First-principles data

NbFe2B2 (I4/mmm) / r2SCAN / net magnetic moment μ: 0.00 μ_B/atom
Zr2Ti3Ru (R-3m) / r2SCAN / net magnetic moment μ: 0.00 μ_B/atom
C14H14F2N2NiO10S2 (P-1) / r2SCAN+rVV10 / net magnetic moment μ: 0.04 μ_B/atom
Cr2VI6 (C2/m) / r2SCAN+U+rVV10 / net magnetic moment μ: 1.22 μ_B/atom
Li2CeUS4 (P2/m) / r2SCAN / net magnetic moment μ: 0.50 μ_B/atom
VFe3Co2 (C2/m) / r2SCAN / net magnetic moment μ: 1.75 μ_B/atom
FrV(SO4)2 (P-3) / r2SCAN+U / net magnetic moment μ: 0.17 μ_B/atom
Sr2PuCl8 (C2/m) / r2SCAN+rVV10 / net magnetic moment μ: 0.36 μ_B/atom
Ce2S3F (Ibam) / r2SCAN / net magnetic moment μ: 0.17 μ_B/atom
Sr2Rh4BiSb3 (P-4m2) / r2SCAN / net magnetic moment μ: 0.00 μ_B/atom
FeAu5 (C2/m) / r2SCAN / net magnetic moment μ: 0.00 μ_B/atom
FeCu2Zn8 (C2/m) / r2SCAN / net magnetic moment μ: 0.00 μ_B/atom
Zr2TiZnC (P4/mmm) / r2SCAN / net magnetic moment μ: 0.00 μ_B/atom
Ti6ZnGa2 (C2/m) / r2SCAN / net magnetic moment μ: 0.00 μ_B/atom
NiMnTi2O6 (R3) / r2SCAN+U / net magnetic moment μ: 0.00 μ_B/atom
Ba4FeTa10O30 (Imm2) / r2SCAN+U / net magnetic moment μ: 0.09 μ_B/atom
Sr2ScHfO6 (C2/m) / r2SCAN / net magnetic moment μ: 0.10 μ_B/atom
Pu5Pb3 (I4/mcm) / r2SCAN / net magnetic moment μ: 3.65 μ_B/atom
MgPaPuO6 (P-31c) / r2SCAN / net magnetic moment μ: 0.33 μ_B/atom
UPtIn (P-62m) / r2SCAN / net magnetic moment μ: 0.00 μ_B/atom [experiment: saturation moment per atom = 0.0833 μB (Fe2P type, polycrystal, 4.2 K, spontaneous moment)]
ScCoIrAl (F-43m) / r2SCAN / net magnetic moment μ: 0.00 μ_B/atom
Sc2VNi9 (P4/mmm) / r2SCAN / net magnetic moment μ: 0.02 μ_B/atom
BaF3 (P21/m) / r2SCAN / net magnetic moment μ: 0.25 μ_B/atom
NiAu2F8 (C2) / r2SCAN+U+rVV10 / net magnetic moment μ: 0.00 μ_B/atom
RbPu2Br6 (P-31m) / r2SCAN+U / net magnetic moment μ: 1.22 μ_B/atom
VMnIrAl (F-43m) / r2SCAN / net magnetic moment μ: 0.00 μ_B/atom
NaTl3Pu2Se6 (C2/m) / r2SCAN+rVV10 / net magnetic moment μ: 0.00 μ_B/atom
Cu2Mg7O9 (P-1) / r2SCAN / net magnetic moment μ: 0.00 μ_B/atom
Eu2RhSbO7 (Imma) / r2SCAN / net magnetic moment μ: 1.09 μ_B/atom
Y6MnAl2 (P-62m) / r2SCAN / net magnetic moment μ: 0.04 μ_B/atom
chromium selenide bromide (CrSeBr) (Pmmn) / r2SCAN+rVV10 / net magnetic moment μ: 1.00 μ_B/atom
Nb2Fe21B6 (Fm-3m) / r2SCAN / net magnetic moment μ: 1.62 μ_B/atom